Computed values

| Formula | Case | Functional | Remark | Singlet–triplet electronic energy gap (E_T − E_S) [eV] |
|---|---|---|---|---|
| gaseous ZrFCl2⁻ | singlet, anion of: dichlorofluorozirconium | r2SCAN-D4//ωB97X-D3(BJ) | a ground state's spin is unsure | -0.02 |